Computed values

MACE-MPA-0 (machine-learned potential) run on PtSeO4 (I-4) finished: bulk modulus = 42 GPa
rev-vdW-DF2 run on Sc2O2BrI (P4mm) finished: bulk modulus = 41 GPa
MACE-MPA-0 (machine-learned potential) run on Zn2AlGa3O8 (R-3m) finished: bulk modulus = 170 GPa
DFT-PBEsol run on SrCaCo4Ge4 (Cmmm) finished: bulk modulus = 99 GPa
DFT-r2SCAN run on Lu4SnC2Bi (P-6m2) finished: bulk modulus = 92 GPa
DFT (LDA) run on In2CF2 (P-3m1) finished: bulk modulus = 137 GPa
DFT-PBEsol run on Cs2Rb2TeHI (Imm2) finished: bulk modulus = 12 GPa
MACE-MPA-0 (machine-learned potential) run on Ti2TaNbC4 (Pmm2) finished: bulk modulus = 307 GPa
MACE-MPA-0 (machine-learned potential) run on CaNi2InZn2 (P-3m1) finished: bulk modulus = 65 GPa
DFT-PBEsol run on ScMo2B4 (Immm) finished: bulk modulus = 278 GPa
DFT-PBEsol run on ZnHgSe2 (Cm) finished: bulk modulus = 56 GPa
SOGGA run on MgAl2Se4 (I-4) finished: bulk modulus = 36 GPa